Simulation summary

With transition-state theory on r2SCAN+rVV10, we obtain for the reaction AlH3(NMe3) → AlH2(NMe3)* + H* (AlH3(NMe3) = trihydrido(trimethylamine)aluminium) at a full inhibitor layer of aniline (bound by aniline → C6H6N* + ½ H2; 1.9 per nm²), less one molecule per cell, on bare Ru(0001) surface (at a gas pressure of 10 Pa, in a 1.57 nm² simulation cell) (remark: not checked against measurements; assumes that the H is carried off; with estimated vibrations) a log10(net TOF / s⁻¹) at 150 °C, without competing reactions of 4.4, a log10(net TOF / s⁻¹) at 250 °C, without competing reactions of 4.4 and a log10(net TOF / s⁻¹) at 350 °C, without competing reactions of 4.3.
Calculations on the reaction C4H10O3P* + H2 → BuPO3H2 + H* at a full inhibitor layer of butylphosphonic acid (bound by BuPO3H2 + OH* → PC4H10O3* + H2O; 4.7 per nm²) on amorphous Ta2O5 surface with an OH density of 4.7 nm⁻² (at a gas pressure of 10 Pa, in a 1.27 nm² simulation cell) with transition-state theory on ωB97M-V//r2SCAN+rVV10 (remark: r2SCAN+rVV10 missed its lab check on layers' densities and losses; one patch of a glass that a learned potential made; the loss may only thin the layer; the reference surface relaxed to a lower form; the slab has a lower form) yield a log10(net TOF / s⁻¹) at 150 °C, without competing reactions of -22.8, a log10(net TOF / s⁻¹) at 250 °C, without competing reactions of -16.3, a log10(net TOF / s⁻¹) at 350 °C, without competing reactions of -12.0 and a log10(net TOF / s⁻¹) at 450 °C, without competing reactions of -8.8.
With transition-state theory on rev-vdW-DF2//r2SCAN+rVV10, we obtain for the reaction O-H* + MoO2Cl2 → O-MoO2Cl* + HCl at a full inhibitor layer of butylphosphonic acid (bound by BuPO3H2 + OH* → PC4H10O3* + H2O; 3.4 per nm²), less one molecule per cell, on amorphous SiO2 surface with an OH density of 4.1 nm⁻² (at a gas pressure of 10 Pa, in a 1.45 nm² simulation cell) (remark: not checked against measurements; an unconfirmed saddle; one patch of a glass that a learned potential made; the separated products may be too high; the slab has a lower form; with estimated vibrations) a log10(net TOF / s⁻¹) at 250 °C, without competing reactions of -1.1, a log10(net TOF / s⁻¹) at 400 °C, without competing reactions of -0.9 and a log10(net TOF / s⁻¹) at 550 °C, without competing reactions of -0.7.
With transition-state theory on rev-vdW-DF2//r2SCAN+rVV10, we obtain for the reaction O-H* + Ru(C6H6)(chd) → O-Ru(chd)(C6H6·H)* (Ru(C6H6)(chd) = (benzene)(1,3-cyclohexadiene)ruthenium) on amorphous HfO2 with 6.7 OH per nm² (1.19 nm² cell, gas at 10 Pa) (remark: this method missed its lab check on sticking probabilities; a lower path may exist; one patch of a glass that a learned potential made; the product can fall back, so it assumes a further step that takes 1 s; with estimated vibrations) a log10(net TOF / s⁻¹) at 150 °C, without competing reactions of -15.6, a log10(net TOF / s⁻¹) at 250 °C, without competing reactions of -15.5, a log10(net TOF / s⁻¹) at 350 °C, without competing reactions of -15.4 and a log10(net TOF / s⁻¹) at 450 °C, without competing reactions of -15.3.
With transition-state theory on rev-vdW-DF2//r2SCAN+rVV10, we obtain for the reaction [C2H3O2]* + Ru(PhEt)(Et-chd) → [C2H3O2]Ru(PhEt)* + Et-chd (Ru(PhEt)(Et-chd) = (1-ethyl-1,4-cyclohexadiene)(ethylbenzene)ruthenium) at a full inhibitor layer of acetic acid (bound by AcOH + NH2* → C2H3O2* + NH3; 4.3 per nm²) on non-crystalline Si3N4 with 4.3 surface NH2 and 4.3 surface NH per square nanometer (at a gas pressure of 10 Pa, in a 1.16 nm² simulation cell) (remark: not checked against measurements; crowded by its periodic images; from a constrained structure, not a true saddle; its edge-sharing tetrahedra may be unusually reactive; one patch of a glass that a learned potential made; the products lie above the transition state; the slab has a lower form; with estimated vibrations) a log10(net TOF / s⁻¹) at 150 °C, without competing reactions of -21.3, a log10(net TOF / s⁻¹) at 250 °C, without competing reactions of -17.2 and a log10(net TOF / s⁻¹) at 350 °C, without competing reactions of -14.4.
Calculations on the reaction PhSH → SPh* + H* (by S-H scission, with the H going to the surface's N; PhSH = benzenethiol) on bare TiN(100) slab (at a gas pressure of 10 Pa, in a 1.16 nm² simulation cell) with transition-state theory on rev-vdW-DF2//r2SCAN+rVV10 (remark: this method missed its lab check on sticking probabilities; the product can fall back, so it assumes a further step that takes 1 s) yield a log10(net TOF / s⁻¹) at 150 °C, without competing reactions of -0.4, a log10(net TOF / s⁻¹) at 250 °C, without competing reactions of -3.0, a log10(net TOF / s⁻¹) at 350 °C, without competing reactions of -4.8 and a log10(net TOF / s⁻¹) at 450 °C, without competing reactions of -6.0.
Calculations on the reaction HfCl4 → HfCl4* (between the inhibitors) at a full inhibitor layer of (dimethylamino)trimethylsilane (bound by SiMe3(NMe2) → SiC5H14N* + ½ H2; 2.0 per nm²) on bare Mo(110) (1.54 nm² cell, gas at 10 Pa) with transition-state theory on r2SCAN+rVV10 (remark: not checked against measurements; from a constrained structure, not a true saddle; the inhibitors move aside, over an unknown barrier; the top may be a constrained point on the way into the layer; with estimated vibrations) yield a log10(net TOF / s⁻¹) at 150 °C, without competing reactions of 0.8, a log10(net TOF / s⁻¹) at 250 °C, without competing reactions of 0.6 and a log10(net TOF / s⁻¹) at 350 °C, without competing reactions of 0.3.
With transition-state theory on r2SCAN+rVV10, we obtain for the reaction [CHO2]* + MoCl5 → Cl* + [CHO2]MoCl4* at a full inhibitor layer of HCOOH (bound by HCOOH + OH* → CHO2* + H2O; 4.5 per nm²) on amorphous Al2O3 surface with an OH density of 7.2 nm⁻² (at a gas pressure of 10 Pa, in a 1.11 nm² simulation cell) (remark: not checked against measurements; an unconfirmed saddle; in the adsorbed product the ligand only bridges to the surface; one patch of a glass that a learned potential made; the product can fall back, so it assumes a further step that takes 1 s; the slab has a lower form; with estimated vibrations) a log10(net TOF / s⁻¹) at 250 °C, without competing reactions of -9.7, a log10(net TOF / s⁻¹) at 400 °C, without competing reactions of -10.8 and a log10(net TOF / s⁻¹) at 550 °C, without competing reactions of -11.4.
Calculations on the reaction [C9H15N2]* + Hf(NMe2)4 → NMe2* + [C9H15N2]Hf(NMe2)3* (Hf(NMe2)4 = tetrakis(dimethylamido)hafnium) at a full inhibitor layer of 1,3-diisopropylimidazol-2-ylidene (bound by IiPr → C9H15N2* + ½ H2; 1.3 per nm²) on bare W(110) surface (at a gas pressure of 10 Pa, in a 1.48 nm² simulation cell) with transition-state theory on r2SCAN+rVV10 (remark: not checked against measurements; from a constrained structure, not a true saddle; the final products' energy is unknown; with estimated vibrations) yield a log10(net TOF / s⁻¹) at 150 °C, without competing reactions of -29.4, a log10(net TOF / s⁻¹) at 250 °C, without competing reactions of -25.1 and a log10(net TOF / s⁻¹) at 350 °C, without competing reactions of -22.1.
With transition-state theory on optB88-vdW//r2SCAN+rVV10, we obtain for the reaction Ru(tmm)(CO)3 → Ru(tmm)(CO)2* + CO (Ru(tmm)(CO)3 = tricarbonyl(trimethylenemethane)ruthenium) at a full inhibitor layer of acetylacetone (enol) (bound by Hacac + OH* → C5H7O2* + H2O; 2.0 per nm²) on amorphous TiO2 surface with an OH density of 4.1 nm⁻² (at a gas pressure of 10 Pa, in a 1.46 nm² simulation cell) (remark: not checked against measurements; an unconfirmed saddle; one patch of a glass that a learned potential made; with estimated vibrations) a log10(net TOF / s⁻¹) at 150 °C, without competing reactions of -13.1, a log10(net TOF / s⁻¹) at 250 °C, without competing reactions of -10.8 and a log10(net TOF / s⁻¹) at 350 °C, without competing reactions of -9.2.
With transition-state theory on HSE06-D3(BJ)//r2SCAN+rVV10, we obtain for the reaction O-H* + MoO2Cl2 → O-MoO2Cl* + HCl on 2×1 reconstruction of Si(100) with one OH and one H coadsorbed on each dimer and OH at the same end of every dimer in a row (at a gas pressure of 10 Pa, in a 1.18 nm² simulation cell) (remark: r2SCAN+rVV10 missed its lab check on sticking probabilities) a log10(net TOF / s⁻¹) at 150 °C, without competing reactions of 2.8, a log10(net TOF / s⁻¹) at 250 °C, without competing reactions of 2.0, a log10(net TOF / s⁻¹) at 350 °C, without competing reactions of 1.5 and a log10(net TOF / s⁻¹) at 450 °C, without competing reactions of 1.2.
With transition-state theory on optB88-vdW//r2SCAN+rVV10, we obtain for the reaction HfCp(NMe2)3 → Hf(C5H5)(NMe2)2* + NMe2* (HfCp(NMe2)3 = (cyclopentadienyl)tris(dimethylamido)hafnium) at a full inhibitor layer of 1-hexyne (bound by BuCCH → C6H9* + ½ H2; 6.1 per nm²), less one molecule per cell, on bare Cu(111) surface (at a gas pressure of 10 Pa, in a 1.48 nm² simulation cell) (remark: not checked against measurements; a surface atom is drawn up, over an unknown barrier; from a constrained structure, not a true saddle; the final products' energy is unknown; with estimated vibrations) a log10(net TOF / s⁻¹) at 150 °C, without competing reactions of -48.0, a log10(net TOF / s⁻¹) at 250 °C, without competing reactions of -39.9 and a log10(net TOF / s⁻¹) at 350 °C, without competing reactions of -34.4.
With transition-state theory on HSE06-D3(BJ)//r2SCAN+rVV10, we obtain for the reaction Ru(EtCp)2 → C14H17Ru* + H* (by C-H scission; Ru(EtCp)2 = bis(ethylcyclopentadienyl)ruthenium) on amorphous WO3 surface bearing 4.1 OH groups per square nanometer, a model of the native oxide on W metal (at a gas pressure of 10 Pa, in a 1.46 nm² simulation cell) (remark: r2SCAN+rVV10 missed its lab check on sticking probabilities; a by-product's leaving isn't counted; a higher saddle may lie on the way; an unconfirmed saddle; an upper limit; its electronic state is in doubt; one patch of a glass that a learned potential made; the product can fall back, so it assumes a further step that takes 1 s; with estimated vibrations) a log10(net TOF / s⁻¹) at 150 °C, without competing reactions of -16.4, a log10(net TOF / s⁻¹) at 250 °C, without competing reactions of -15.8, a log10(net TOF / s⁻¹) at 350 °C, without competing reactions of -15.6 and a log10(net TOF / s⁻¹) at 450 °C, without competing reactions of -15.4.
With transition-state theory on r2SCAN+rVV10, we obtain for the reaction C4H9S* + H2O → BuSH + OH* at a full inhibitor layer of butanethiol (bound by BuSH + OH* → C4H9S* + H2O; 5.6 per nm²) on Cu2O(100) with 5.6 bridging OH/nm² (model of native copper oxide) (at a gas pressure of 10 Pa, in a 1.43 nm² simulation cell) (remark: this method missed its lab check on layers' densities and losses) a log10(net TOF / s⁻¹) at 150 °C, without competing reactions of -19.0, a log10(net TOF / s⁻¹) at 250 °C, without competing reactions of -15.2, a log10(net TOF / s⁻¹) at 350 °C, without competing reactions of -12.5 and a log10(net TOF / s⁻¹) at 450 °C, without competing reactions of -10.6.
With transition-state theory on optB88-vdW//r2SCAN+rVV10, we obtain for the reaction MoCl5 → MoCl4* + Cl* at a full inhibitor layer of (dimethylamino)trimethylsilane (bound by SiMe3(NMe2) + H* → SiC3H9* + C2H7N; 3.0 per nm²), less one molecule per cell, on hydroxylated m-ZrO2(-111) slab carrying 4.5 bridging OH per nm² (at a gas pressure of 10 Pa, in a 1.33 nm² simulation cell) (remark: not checked against measurements; other bonds change too; the product can fall back, so it assumes a further step that takes 1 s; with estimated vibrations) a log10(net TOF / s⁻¹) at 250 °C, without competing reactions of -0.9, a log10(net TOF / s⁻¹) at 400 °C, without competing reactions of -0.9 and a log10(net TOF / s⁻¹) at 550 °C, without competing reactions of -2.9.